DFT results

Calculations on BiSeCl (Pnma, #62) with r2SCAN meta-GGA yield an optical dielectric constant of 8.58. Calculations on RuY<sub>2</sub>Si<sub>3</sub> (P6/mmm, #191) with r²SCAN+rVV10 yield a calculated band gap E<sub>g</sub> of 0.0 eV. With r2SCAN meta-GGA, we obtain for stannite CdCu<sub>2</sub>GeTe<sub>4</sub> a cell volume per atom of 29 A^3/atom. Calculations on Tl2TiO3 (Cmcm) with r2SCAN meta-GGA yield a ΔH<sub>f</sub> of -2.1 eV per atom. With DD-r²SCANH with spin-orbit coupling, we obtain for BaNbO3F (Cmc21) a calculated band gap E<sub>g</sub> of 6.0 eV. Calculations on BH (Fmmm, #69) with linear response in r²SCAN yield a total EPC strength of 0.22. Experiment gives InS (orthorhombic, Pnnm) an electron mass of 0.4 m_e. Calculations on InS (I4/mmm, #139) with r²SCAN+rVV10 yield an electron density-of-states effective mass of 0.83 m_0, an effective electron mass m<sub>n</sub>* in the direction of lowest mass of 0.14 m_0, an electron effective mass in the heaviest direction of 0.95 m_0, an energy of the next band above the CBM at the same k-point, relative to the CBM of 4.08 eV, a DOS effective mass m<sub>d</sub>* for holes of 0.73 m_0 and a m<sub>h</sub>* along the lightest direction of 0.22 m_0. With r²SCAN+rVV10, we obtain for Bi<sub>3</sub>CuPt<sub>3</sub>Mg<sub>2</sub> (P3m1, #156) a cell volume per atom of 22 A^3/atom. With r²SCAN, of the electrons alone, at long wavelengths, we obtain for TlScTe2 (R-3m) a Δn of 0.116 and a refractive index n of 3.320. With r2SCAN meta-GGA, we obtain for Mo<sub>2</sub>ZnLi<sub>2</sub>N<sub>4</sub> (P6<sub>3</sub>mc, #186) a magnetic moment per atom of 0.0 μ_B/atom. With HSE06 hybrid DFT, we obtain for SnPbSe<sub>2</sub> (R-3m, #166) a calculated band gap E<sub>g</sub> of 0.1 eV. Measurements on KCu4S3 (P4/mmm) find a density of 4.565 g/cm³ (tetragonal, X-ray density). Calculations on KCu4S3 (P4/mmm) with r2SCAN meta-GGA yield a ρ<sub>calc</sub> of 4.68 g cm⁻³, a decomposition energy (negative if stable) of 3 meV atom⁻¹, an E<sub>coh</sub> of 3.68 eV per atom and a density of states at the Fermi energy of 0.42 per eV per atom. With a learned potential, Reuss's bound at 300 K, on a structure that the potential relaxed and DFT didn't, we obtain for Al3Ge5Si2As2 (P-4m2) a Reuss bulk modulus at room temperature from a machine-learning interatomic potential of 76.3 GPa. With HSE06 hybrid DFT, we obtain for TeSe2 (C2) a calculated smallest direct band-gap energy E<sub>g</sub>,dir of 0.80 eV. With r²SCAN+rVV10, we obtain for Al<sub>2</sub>PbS<sub>4</sub> (I4, #79) a cell volume per atom of 23 A^3/atom. Calculations on TaTmBa<sub>2</sub>O<sub>6</sub> (I4/m, #87) with r2SCAN meta-GGA yield a ΔH<sub>f</sub> of -3.5 eV per atom. Calculations on BaSi8 (P-3m1) with PBEsol, Reuss's bound at 300 K yield a B<sub>R</sub> (300 K, PBEsol) of 71.9 GPa. With r²SCAN, of the electrons alone, at long wavelengths, we obtain for monoclinic CsTa(PO4)2 (C2/m, No. 12) a refractive index n of 1.669 and a Δn of 0.089. Calculations on Ca2HgF6 (P-3m1) with r²SCAN, of the electrons alone, at long wavelengths yield a refractive index n of 1.594 and a Δn of 0.018. Experimentally, RhSb (MnP type, Pnma) has a density of 10.27 g/cm³ (bracketed value, consistent with X-ray cell). Calculations on RhSb (P63/mmc) with r2SCAN meta-GGA yield a ρ<sub>calc</sub> of 9.74 g cm⁻³, a decomposition energy (negative if stable) of 8 meV atom⁻¹, an E<sub>coh</sub> of 4.51 eV per atom and a density of states at the Fermi energy of 0.43 per eV per atom. Calculations on BeOs<sub>2</sub>Si (Fm-3m, #225) with r2SCAN meta-GGA yield a √⟨v_F²⟩ of 8.43 10⁵ m/s. Calculations on Cd<sub>3</sub>Y (Cmcm, #63) with r2SCAN meta-GGA yield a ρ<sub>calc</sub> of 7.58 g cm⁻³, a decomposition energy (negative if stable) of -20 meV atom⁻¹, an E<sub>coh</sub> of 2.16 eV per atom and a density of states at the Fermi energy of 0.44 per eV per atom. Calculations on YBeBO4 (I-4) with at 0 K, r²SCAN yield a largest clamped electro-optic coefficient of 2.34 pm/V, a clamped Pockels figure of merit n³r maximised over direction of 14.6 pm/V and a maximum ratio of clamped n³r to the dielectric constant in the field direction of 1.45 pm/V. With r2SCAN meta-GGA, we obtain for HgCa<sub>2</sub>Sr<sub>2</sub> (I4/mmm, #139) a smallest principal plasma frequency ħω_p of 3.55 eV, a flat-surface solar absorptance of 28 %, a plasmonic figure of merit −ε′/ε″ at 633 nm of 1.95, a power reflection coefficient at 633 nm of 75 %, a daylight transmittance at a film thickness of 10 nm of 64 % and a reflectance difference between polarizations at 633 nm of 11 points.